Formula, Space group, System, Functional, Remark, Result
amorphous-phase SrTiO₃, -, "reaction Ti-O + NH3 → Ti-NH2 + H-O of one molecule with one Ti-O bond, at one 1.98 Å bond picked for a low transition state and for a low product, with the attacked Ti bonded to 5 O, and the leaving O to 3 Ti and 1 Sr at angles of 96°, 107° and 156° to the bond", transition-state theory on r2SCAN+rVV10, not checked against measurements; a learned potential made the glass; other bonds change too; may be several orders of magnitude too high; the search is unsure in glasses with a metal; the attacked bond doesn't fully break; no tunnelling or back reaction, "log10 of the rate constant in s⁻¹ from the pre-reaction complex at 25 °C 12.2; log₁₀ of the pseudo-first-order rate constant per bond in s⁻¹, in equilibrium with gas at 1 bar and 25 °C 2.8"
amorphous In-Ga-Zn oxide (In:Ga:Zn = 3:2:1), -, "O atom (neighbours In at 2.13 Å (which has 5 O), In at 2.29 Å (5 O), In at 2.32 Å (6 O), In at 2.33 Å (5 O); 2.4 Å from the defect) at an O vacancy (charge 0; the missing O was bonded to 3 In; nearest metals In at 1.9 Å, In at 1.9 Å, In at 2.5 Å, In at 3.0 Å and Ga at 3.4 Å)", HSE06 on r2SCAN geometries, such values missed their lab check; a learned potential made the glass, nuclear quadrupole coupling constant C_Q of ¹⁷O -2.46 MHz; EFG asymmetry parameter η 0.45
decomposition of surface-bound SiCl₂F to surface-bound SiClF and Cl on Si-terminated ZrSi₂(021) (c < a < b), -, -, optB88-vdW//rev-vdW-DF2, "the same calculation in rev-vdW-DF2 missed its lab check; the saddle has no imaginary mode on a rigid slab; the barrier may be too low, as DFT didn't follow the whole path", forward activation barrier from the adsorbed reactant 0.44 eV
"amorphous mixed oxide of indium, gallium and zinc in the atomic proportions 2:3:1", -, "In atom (bonded to 6 O; to 5 O without the defect; 2.64 Å from the defect) at interstitial H (charge +1; as a hydroxyl; nearest metals Zn at 2.5 Å, Ga at 2.6 Å, In at 2.6 Å, In at 2.7 Å and In at 2.7 Å)", DFT-r2SCAN, "not checked against measurements; a learned potential made the glass; without the cell's charged background, about 0.2 eV higher per unit of positive charge; with the core hole its sign may differ", initial-state ΔBE(In 1s) vs. the In mean in the defect-free film -0.01 eV; initial-state chemical shift of the In 1s XPS binding energy from the same atom's defect-free value 0.28 eV
Ge4Se3S, P-1, "Au on Ge's site, an ordered alloy, on the 2i site with 1 S + 2 Se neighbours at a mean 2.53 Å, in the growth that favours it most, with chemical potentials relative to the elements of 0 eV for Au and 0 eV for Ge", r2SCAN+rVV10 with HSE06 band edges, not checked against measurements, formation energy E_f of the defect with charge 0 for a Fermi level at the top of the valence band 1.42 eV; formation energy E_f of the defect with charge -1 for a Fermi level at the top of the valence band 1.52 eV; formation energy E_f of the defect with charge -2 for a Fermi level at the top of the valence band 2.72 eV; formation energy E_f of the defect with charge -3 for a Fermi level at the top of the valence band 3.71 eV; defect formation enthalpy with the Fermi energy at midgap 0.79 eV
polar orthorhombic (Pca21) ZrO2 with Y on 6.25% of the cation sites and H on 3.12% of the anion sites, -, "stress-free, one quasi-random Zr30Y2O62H2 cell, uniform polarization reversal through the tetragonal structure", DFT-r2SCAN, the same calculation in r2SCAN+rVV10 missed its lab check; real films switch at far lower fields, "homogeneous-switching coercive field from the path's steepest slope, forward 8.3 MV/cm; theoretical intrinsic coercivity from the steepest slope of the polarization-reversal path, backward 7.1 MV/cm"
"hydroxylated (0001) surface of α-Al₂O₃, with 15.3 nm⁻² bridging OH", -, "one impact of a neutral 25 eV Ar atom, incident along the normal, on a line that passes 1.44 Å from H 0.8 Å above the top and 0.95 Å from O at the top, slab at 0 K, depths below the host's highest atom, negative above it", r2SCAN molecular dynamics, "the total energy wasn't well conserved; one trajectory, not a mean", change in potential energy ΔU at t = 265.1 fs 6.83 eV
"ZrO₂ in the tetragonal P42/nmc structure with Ca replacing 6.25% of the cations, charge-balanced by vacancies on 3.12% of the O sites", -, "clamped to the polar phase's (001) plane at +2% biaxial strain, in its own lowest orientation, one quasi-random Zr30Ca2O62 cell", HSE06 on r2SCAN+rVV10 geometries, "the same calculation in r2SCAN+rVV10 missed its lab check; the polar phase is strongly distorted; the tetragonal cell is distorted, and is tetragonal only on average", relative energy (polar Pca2_1 film = 0) 13.1 meV per formula unit